Calculated properties

With r2SCAN+rVV10, we obtain for the P6̄2m TaN(101̄0)/P3̄m1 Ba₅Nb₄O₁₅(0001) interface (remark: this method failed a lab check: work of separation) a work of separation of 2.92 J/m².

With r2SCAN+rVV10 with HSE06 band edges, we obtain for Fm-3m InTe(100) on P-4m2 AlInP2(001) [zincblende (100)], fit 2 (remark: this method failed a lab check: a barrier's change between two metals on one substrate) an electron barrier of 1.47 eV and a hole barrier of 0.716 eV.